crystal  space group  functional  calculated band gap [eV]
Ni3(P2O7)2  P21/c  DFT-HSE06  0.9